According to r2SCAN, Cs2HgGeS4 [C2, No. 5] has a static permittivity of 9.5.